Computed values

r2SCAN gives SrCu3Ge4O12 (No. 204) (biaxial ε_∥ = +2%, (001) plane) a computed energy gap of 1.44 eV.

HSE06 predicts that Ti2VMo2 intermetallic (No. 166) (at 4 gigapascals) has a computed energy gap of 0.00 eV.

HSE06 gives FePt4Zn intermetallic (No. 123) (biaxial ε_∥ = -4.5%, (001) plane) a computed energy gap of 0.00 eV.

HSE06 predicts that ScP (P63/mmc) has a computed energy gap of 0.00 eV. When ScP (Fm-3m) is measured, the band gap is 1.1 eV (p to d gap).

HSE06+D3 gives Mg2Sc2S3Te2 (No. 164) (lattice parameters set to Mg2Al2S3Te2 values) a computed energy gap of 2.07 eV.

r2SCAN gives MgZnSe2 (magnesium zinc selenide) (No. 160) (biaxial ε_∥ = +2.4%, (10-10) plane) a computed energy gap of 2.00 eV.

GLLB-SC predicts that BeP2 (beryllium phosphide) (No. 14) ((010) in-plane biaxial strain of +1%, no out-of-plane cell relaxation) has a computed energy gap of 1.78 eV.

TPSS predicts that Pb2SnCd2Se5 (I4mm) has a computed energy gap of 0.00 eV.

HSE06 predicts that SrCrO2 (strontium chromium oxide) (No. 123) ((100) in-plane biaxial strain of +2%, no out-of-plane cell relaxation) has a computed energy gap of 2.09 eV.

PBE0 predicts that Sn4Pb2STe5 (No. 156) (+3% strain applied along the [11-20] axis) (remark: doubtful: the cells may differ in a second way, such as a distortion that only some of them made, so their differences needn't come from the stated change) has a computed energy gap of 0.99 eV.

HSE06 gives Ti2S (titanium sulfide) (No. 194) a computed energy gap of 0.00 eV. Experimentally, Ti2S (Pnnm) has a band gap of 0 eV (metallic, no gap).

rev-vdW-DF2 gives HfZrPtS3Se3 (No. 8) a computed energy gap of 0.60 eV.